Computed values

When the etch step (*Si)SiCl3 + HCl(g) → *SiH + SiCl4(g) (HCl breaking the last Si-Si back bond; once the site has reacted with 2 HCl) on Si(111) with every top Si atom bearing a single H (A = 1.15 nm² per surface cell) is calculated with r²SCAN+rVV10 (remark: other bonds change too), the zero-point energy correction to the activation barrier, relative to the adsorbed state is -0.04 eV and the zero-point energy correction to the transition-state energy, relative to the separated reactants is -0.01 eV.

When the removal of one surface atom as HfF4(g) on hydroxylated monoclinic HfO2(001) with 7.6×10¹⁴ bridging OH/cm², after adsorbing 3.8×10¹⁴ HF/cm² (A = 1.05 nm² per surface cell) is calculated with rev-vdW-DF2//r²SCAN+rVV10 (remark: not checked against measurements; an upper bound), the minimum removal energy over the sites sampled, any ligands coming from the surface is 5.43 eV.

We ran r²SCAN+rVV10//rev-vdW-DF2 on the reaction Al(CH3CH(CH2)CH3)2(Me-amd)* → Al(CH3CH(CH2)CH3)2* + Me-amd* on Al/Ir-terminated IrAl(110) (Me-amd: N,N'-dimethylacetamidinate) (remark: this method puts whole depositions too far uphill) and found that its surface reaction energy ΔE, each adsorbate in its own cell is -0.29 eV.

We ran optB88-vdW//rev-vdW-DF2 on the reaction Rh(cod)* → Rh(cyclo[CH2CH2CHCHCH2CHCHCH])* + H* on Rh(111) (cod: 1,5-cyclooctadiene) (remark: the same calculation in rev-vdW-DF2 missed its lab check) and found that its activation barrier relative to the adsorbed reactant is 1.06 eV.

When a single Ru adatom at a B step (with a triangular microfacet), with Al in every third site of its edge, of Ru(0001) is calculated with DFT-PBEsol (remark: functionals disagree on its spin; the added element's arrangement is assumed), the distance to the nearest Ru atom at the step's foot is 2.47 Å, the Bader partial charge at the base of the step is -0.06 e and the magnitude of the Hirshfeld spin moment at the step's foot is 0.00 μB.

We ran PBE0-D3(BJ)//ωB97X-D3(BJ) on gaseous InMe3(PMe3) (name: trimethyl(trimethylphosphine)indium) (remark: not checked against measurements; the ion is at best metastable) and found that its vertical detachment energy of the anion (weakly bound fragments) is 1.13 eV.

When Ni interstitial in hydrogenated amorphous silicon carbonitride (a-SiCN:H, 39 at.% H) (charge state 0, averaged over cells) is calculated with HSE06 on r²SCAN geometries (remark: not checked against measurements; the glass is a bond-switching model; a saddle is unconfirmed), the effective migration barrier over 10 Å, measured from the lowest site is 1.71 eV.

When La-doped wurtzite Al0.75Sc0.25N with La on 8.33% of cation sites ((0001) film, -1% biaxial strain, one Al32Sc12La4N48 SQS, single-domain) is calculated with DFT-r2SCAN (remark: the same calculation in r2SCAN+rVV10 missed its lab check), the d33,f along the film normal is 8.15 pm/V.